| crystal | symmetry | case | method | remark | result |
|---|---|---|---|---|---|
| Hf3Ti2C5 | C2/m | Nb substituting for Ti, 1 in 6 | HSE06 | - | density of states N(E) averaged over approximately EF ± 0.4 eV 0.114 states/eV per atom |
| Sc4P3N | Pm-3m | - | r2SCAN | - | atomic volume 17.2 Å3/atom |
| Zr5MnSb2 | I4/mcm | - | SevenNet-0 (machine-learned potential) | - | ΔHf -0.53 eV/atom |
| Pd5Ag3 | Amm2 | - | r2SCAN | - | calculated energy band gap 0.00 eV |
| CuAl2Ru2 | P4/m | - | r2SCAN | - | ΔHf -0.47 eV/atom |
| HfGeO4 | I41/amd | - | r2SCAN | - | me* 0.47 mₑ |
| Au6AgSn8 | R-3 | (0001) slab, 12.5-Å-thick slab | HSE06 | doubtful: it includes the strain energy of another functional's geometry | specific surface energy 0.29 J/m2 |
| BaLaNiRuO6 | I-4 | - | PBEsol | - | magnetization M 0.49 μB per atom |